PBEsol+D3(BJ) run on silicon diselenide (P3̄m1, No. 164) finished: energy relative to the C2221 structure = -171.4 meV/atom